Computed values

1. L12 Ir3Ti: DFT (r2SCAN) root mean square Fermi speed 0.52 ×10⁶ m/s, coupling weighted logarithmic mean phonon energy 18 meV, coupling weighted root mean square phonon energy 20 meV, lambda times mean square phonon energy 170 meV², phonon energy below which half of lambda lies 18 meV, highest phonon energy 34 meV
2. hexagonal Mg2Ba (P6_3/mmc, No. 194): DFT (r2SCAN) root mean square Fermi speed 0.41 ×10⁶ m/s, states of both spins at Fermi level 0.72 per eV per atom, electron phonon coupling lambda 0.41, transport electron phonon coupling 0.42, phonon energy below which half of the transport coupling lies 8.5 meV, phonon energy below which half of the resistivity at 77 K lies 7.5 meV
3. tetragonal Ru2LaSrGe2 (P4mm, No. 99): DFT (r2SCAN) root mean square Fermi speed 0.28 ×10⁶ m/s, coupling weighted logarithmic mean phonon energy 13 meV, coupling weighted root mean square phonon energy 16 meV, lambda times mean square phonon energy 100 meV², phonon energy below which half of lambda lies 13 meV, highest phonon energy 31 meV
4. hexagonal TlPdSm (P-62m, No. 189): DFT (r2SCAN) root mean square Fermi speed 0.41 ×10⁶ m/s, coupling weighted logarithmic mean phonon energy 8.7 meV, coupling weighted root mean square phonon energy 10 meV, lambda times mean square phonon energy 52 meV², phonon energy below which half of lambda lies 9.1 meV, highest phonon energy 19 meV
5. cubic GaMg23Y6 (Fm-3m, No. 225): DFT (r2SCAN) root mean square Fermi speed 0.36 ×10⁶ m/s, states of both spins at Fermi level 0.45 per eV per atom, electron phonon coupling lambda 0.25, transport electron phonon coupling 0.26, phonon energy below which half of the transport coupling lies 16 meV, phonon energy below which half of the resistivity at 77 K lies 11 meV
6. tetragonal Au3IrLa2Ge4 (P4mm, No. 99): DFT (r2SCAN) root mean square Fermi speed 0.69 ×10⁶ m/s, coupling weighted logarithmic mean phonon energy 9.8 meV, coupling weighted root mean square phonon energy 13 meV, lambda times mean square phonon energy 83 meV², phonon energy below which half of lambda lies 9.5 meV, highest phonon energy 30 meV
7. orthorhombic Ga2Mg5 (Ibam, No. 72): DFT (r2SCAN) root mean square Fermi speed 0.78 ×10⁶ m/s, coupling weighted logarithmic mean phonon energy 15 meV, coupling weighted root mean square phonon energy 19 meV, lambda times mean square phonon energy 150 meV², phonon energy below which half of lambda lies 15 meV, highest phonon energy 39 meV
8. rock-salt LaSe: DFT (r2SCAN) root mean square Fermi speed 0.69 ×10⁶ m/s, coupling weighted logarithmic mean phonon energy 11 meV, coupling weighted root mean square phonon energy 13 meV, lambda times mean square phonon energy 74 meV², phonon energy below which half of lambda lies 11 meV, highest phonon energy 22 meV